Formula & Symmetry & Case & Functional & E$_{m}$ (3D) [eV] \\
\hline
CaMgAu intermetallic & Pnma, #62 & gold vacancy hopping, path: the easiest that leads in all three directions & r2SCAN on a learned potential's paths & 2.53 \\
scheelite-type CaWO$_{4}$ & - & calcium vacancy hopping, ion charge: 2, path: the easiest that leads in all three directions & r2SCAN on a learned potential's paths & 2.04 \\
zinc gallium oxide (ZnGa$_{2}$O$_{4}$) & Imma, #74 & zinc vacancy hopping, ion charge: 2, path: the easiest that leads in all three directions & r2SCAN on a learned potential's paths & 3.96 \\
zirconium tantalum nitride (ZrTaN) & P4/nmm, #129 & nitrogen vacancy hopping, path: the easiest that leads in all three directions & r2SCAN on a learned potential's paths & 3.79 \\
rubidium chloride (Rb$_{6}$Cl$_{5}$) & C2/m, #12 & rubidium vacancy hopping, ion charge: 1, path: the easiest that leads in all three directions & r2SCAN+rVV10 on a learned potential's paths & 0.57 \\
barium palladium arsenide (BaPdAs) & P-6m2, #187 & barium vacancy hopping, path: the easiest that leads in all three directions & r2SCAN+rVV10 on a learned potential's paths & 3.44 \\
SrBi2O6 & P-31m & Sr migration by the vacancy mechanism, charge: 2, path: the easiest that leads in all three directions & r2SCAN on a learned potential's paths & 2.90 \\
zinc ruthenium oxide (ZnRuO$_{4}$) & P2/c, #13 & zinc vacancy hopping, ion charge: 2, path: the easiest that leads in all three directions & r2SCAN on a learned potential's paths & 1.99 \\
strontium vanadium oxide (SrV$_{4}$O$_{9}$) & P4/n, #85 & strontium diffusing interstitially, ion charge: 2, path: the easiest that leads in all three directions & r2SCAN+U on a learned potential's paths & 5.58 \\
shandite Rh3Sn2S2 & R-3m & S migration by the interstitial mechanism, path: the easiest that leads in all three directions & r2SCAN on a learned potential's paths & 0.92 \\
barium lanthanum selenide (BaLa$_{3}$Se$_{4}$) & P6$_{3}$/mmc, #194 & barium diffusing interstitially, path: the easiest that leads in all three directions & r2SCAN+rVV10 on a learned potential's paths & 1.93 \\
barium aluminum germanide (Ba$_{3}$AlGe$_{2}$) & Pnma, #62 & barium diffusing interstitially, path: the easiest that leads in all three directions & r2SCAN on a learned potential's paths & 1.05 \\